DFT results

r²SCAN gives NaGdTe2 (R-3m) a ΔHf of -1.56 eV per atom.